Calculated properties

AM05 gives FeNi5 [P4/mmm] a net spin moment of 0.9 μB/atom.

PBEsol+SOC gives Fe₂Pt₇ [#162] a net spin moment of 0.9 μB/atom.